We ran r2SCAN meta-GGA on B1 Cd2 O5 Tl1 in P2/m, #10 and found that its G is 37 GPa and its Young's modulus is 102 GPa.
When MgZn2Ge6As8 in P4332 is calculated with r2SCAN meta-GGA, the G is 32 GPa and the Young's modulus is 80 GPa.
We ran r2SCAN meta-GGA on Co2SbTe2Se in P21/c and found that its G is 58 GPa and its Young's modulus is 143 GPa.
We ran r2SCAN meta-GGA on Hf2 N5 Sc3 in R-3m, #166 and found that its G is 183 GPa and its Young's modulus is 436 GPa.
When ScCu2Al in Fm-3m is calculated with r2SCAN meta-GGA, the G is 57 GPa and the Young's modulus is 147 GPa.
We ran r2SCAN meta-GGA on Al8 Cu6 La1 O24 Tl1 in Pm-3, #200 and found that its G is 138 GPa and its Young's modulus is 345 GPa.
We ran r2SCAN meta-GGA on Sc3ThHfCN4 in C2/m and found that its G is 114 GPa and its Young's modulus is 282 GPa.
We ran r2SCAN meta-GGA on PrRu2Si2 in I4/mmm and found that its G is 86 GPa and its Young's modulus is 214 GPa.